Calculated properties

Formula & Space group & Case & experiment & Method & Remark & Result \\
\hline
triclinic C$_{51}$H$_{33}$Cl$_{3}$O$_{4}$S$_{4}$ & P1 & at 2 GPa & - & HSE06+D3 & - & d$_{max}$ from C to its first coordination shell 1.531 Å; relative volume variation -9.994 % \\
tetragonal rubidium (Rb) & I4$_{1}$/amd & - & - & DFT-PBEsol & - & average DOS within approximately ±0.2 eV of the Fermi level 0.882 states/eV per atom; mean Fermi speed 6.491 10⁵ m/s; E − E$_{bcc}$ 60.36 meV/atom \\
8H-SiC & P63mc & -0.8% biaxial strain in the (11-20) plane & unstrained SiC (3C, F-43m): smallest direct gap = 6.0 eV (298 K) & DD-PBE0 & - & theoretical minimum direct band gap 3.816 eV \\
tetragonal MgCo$_{2}$AsP & I4mm & - & - & DFT-PBEsol & - & a 3.810 Å; length of lattice vector c 9.317 Å; density 6.091 g/cm³; mean nearest-neighbor separation 2.341 Å \\
LiO2Cl & Cmcm & - & - & r2SCAN+D3(BJ) & - & theoretical minimum direct band gap 3.625 eV \\
trigonal GeBi$_{2}$Sb$_{2}$Te$_{7}$ & P-3m1 & - & - & LDA (VWN) & - & reciprocal of the direction-averaged inverse hole effective mass 0.113 m_0 \\
La4ZnCdAs8 & I-42m & +1.5% uniaxial strain along [100] & - & DFT-r2SCAN & - & average volume per atom 24.9 Å³ per atom \\
tetragonal Co$_{2}$CuAl & P4/mmm & - & - & DFT-r2SCAN & doubtful & isotropic shear modulus μ (Hill approximation) 50.35 GPa; E$_{VRH}$ 137.5 GPa; elastic tensor component C$_{11}$ 345.9 GPa; elastic tensor component C$_{12}$ 17.38 GPa; elastic tensor component C$_{13}$ 145.5 GPa; elastic tensor component C$_{33}$ 220.3 GPa \\
monoclinic NaScAs$_{2}$O$_{7}$ & C2 & +1% biaxial strain in the (001) plane & - & DFT-HSE06 & - & theoretical minimum direct band gap 5.773 eV; strain energy 0.925 meV/atom; mean biaxial stress (tension positive) 1.333 GPa \\
trigonal BaYCu$_{2}$Ga$_{2}$ & P-3m1 & - & - & DFT-r2SCAN & - & average volume per atom 22.8 Å³ per atom \\
In2AlN2As & P3m1 & - & - & DFT-PBEsol & - & E$_{f}$ -0.21 eV per atom \\
cubic BaTlO$_{3}$ & Pm-3m & - & - & DFT-PBEsol & - & average volume per atom 15.6 Å³ per atom \\